* InAl2Sb2As in P3m1: PBE+D4 ΔHf -0.15 eV/atom
* VSbO2F2 in C2/c: PBE+U ΔHf -2.57 eV/atom